Formula, Space group, Case, Method, Remark, k_L (T = 200 K) [W/m-K], k_L (T = 400 K) [W/m-K], k_L (T = 600 K) [W/m-K]
zinc-blende AlP, "F-43m, No. 216", "tin atom occupying a phosphorus lattice site (Sn_P), q = +1, S = 2/2, without phonon–carrier scattering, n_def = 1×10²⁰ cm⁻³", r2SCAN + T-matrix and Boltzmann transport, "this method missed its lab check on dopants that give free carriers; the defect's scattering is probably a little low; leaves out scattering by the defect's spin or reorientation; rough, as its electronic state depends on the k-points", 36.0, 24.0, 18.4
zinc-blende GeSi, -, "iron atom occupying a silicon lattice site (Fe_Si), ordered model, q = -2, spin moment 4 μ_B, without phonon-carrier scattering, n_def = 1×10²⁰ cm⁻³", HSE06 (partly with r2SCAN force constants) + T-matrix and Boltzmann transport, "the same calculation in r2SCAN missed its lab check on dopants that give free carriers; leaves out scattering by the defect's spin or reorientation; the real, disordered material conducts heat much less well", 63.9, 37.6, 28.4
monoclinic ZrO2, P21/c, "Ge on Zr's site, neutral, 1e20 defects/cm³, averaged over directions", r2SCAN + T-matrix and Boltzmann transport, this method missed its lab check; the host's anharmonic force constants fit less well than usual, 14.1, 7.28, 5.15
ZnO, -, "nitrogen atom occupying an oxygen lattice site (N_O), neutral spin-1/2 defects at 1×10²⁰ cm⁻³, direction-averaged", r2SCAN + T-matrix and Boltzmann transport, this method missed its lab check; leaves out scattering by the defect's spin or reorientation; the change in the bonds probably reaches beyond the atoms calculated, 66.1, 30.0, 18.6